First-principles data

We ran PBEsol on the (001) surface of ZrInSn (Cmcm) (4.2 Å film) and found that its work function is 4.13 eV. When the Ba2AuSe (001) surface (Cmcm, orthorhombic) (11.8 Å thick) is calculated with vdW-DF3-opt2, the work function is 2.68 eV.